compound  space group  system  functional  result
monoclinic MgFeV₂O₇  Cc  -  r2SCAN+U  total magnetic moment per atom 0.00 Bohr magnetons per atom
cubic Mg₆MnS₈  Fm3̄m  -  HSE  theoretical Eg 1.34 eV
orthorhombic Ag₃AsSe₄  Pmn2₁  -  HSE  theoretical direct gap Eg^dir 0.96 eV
YBiTe3  Fddd  temperature: 300  r²SCAN  lattice thermal conductivity κL in the c direction at room temperature from the phonon BTE with the r2SCAN functional 1.06 W m-1 K-1
rhombohedral ZnSn₇O₈  R3  -  r2SCAN+rVV10  total magnetic moment per atom 0.00 Bohr magnetons per atom
Ba2CeO4  Pbam  -  r²SCAN  ΔHf -3.25 eV per atom
orthorhombic Ir₃Ge₂  Pnma  -  r²SCAN  ΔHf -0.09 eV per atom
tetragonal Ba₂SnSbO₆  P4/mmm  -  r2SCAN+rVV10  atomic volume 14.5 Å³ per atom